[r2SCAN meta-GGA] orthorhombic CaVO3 in Pnma, bands: r2scan: frontier d-band width W = 2.27 eV, largest transfer integral within the frontier d-band manifold = 0.267 eV, spread in frontier d-orbital energies εd = 0.25 eV
[r2SCAN meta-GGA] Bi1 Ca2 Cr1 O6 in No. 36, bands: r2scan: frontier d-band width W = 0.19 eV, largest transfer integral within the frontier d-band manifold = 0.026 eV, spread in frontier d-orbital energies εd = 0.05 eV